CAM-B3LYP predicts that GaBiAg2S4 (I-42m) has a calculated minimum direct band gap of 4.394 eV. PBEsol gives LaCaN (P4/nmm) (constrained to the BaLaN lattice) a near-Fermi-level density of states (DOS, window half-width ≈ 0.2 eV) of 0.543 states/eV per atom. r²SCAN+D3(BJ) gives C4H12I4N2 (P-1) a hole eff. mass (directional harmonic avg.) of 1.363 m_0. r2SCAN predicts that FeLa (Cmcm) (constrained to the LaPd lattice) has a mean nearest-neighbour distance of 2.723 angstrom and a ⟨d_NN⟩ (Fe site, 9-fold coordination) of 3.031 angstrom.